First-principles data

When the (001) BiSbTe₃ surface [P2/m] (terminated by 2 Te over BiSb) is calculated with r²SCAN+rVV10, the outer atoms move out from slab middle (Te) is -0.01 Å.

We ran HSE06 on F on O's site next to F on O's site in monoclinic ZrO2 [P21/c] and found that its binding energy (positive if they attract) (Fermi level at the host's own trapped hole's level) is -0.17 eV, its binding energy (positive if they attract) (Fermi level at mid-gap) is -0.17 eV, its binding energy (positive if they attract) (Fermi level at the conduction band's bottom) is 0.13 eV and its binding energy (positive if they attract) (between neutral defects) is 0.13 eV.